DFT results

Calculations on the (101̄) surface of B₄La₂O₉ (space group P1̄, #2) with band alignment (HSE06, as a correction to r²SCAN) (remark: about 1.4 eV less on a face of like energy) yield a HSE06 VBO for holes coming from GaN of 1.60 eV and a HSE06 barrier min(Φe, Φh) for injection from GaN at the most stable surface of 1.60 eV. Calculations on ilmenite-type zinc metatitanate (space group R3̄, #148) with r2SCAN yield a total (electronic + ionic) dielectric constant ε0 for screening of a point charge of 24.2.